Simulation summary

With DFT (PBEsol), we obtain for AuAg$_{6}$ (R$\bar{3}$) a unit cell dimension a of 7.590 Å, a unit-cell parameter c of 7.019 Å, a D$_{calc}$ of 12.01 g/cm³, a mean NN distance of 2.863 Å and a separation of the closest pair of atoms of 2.863 Å.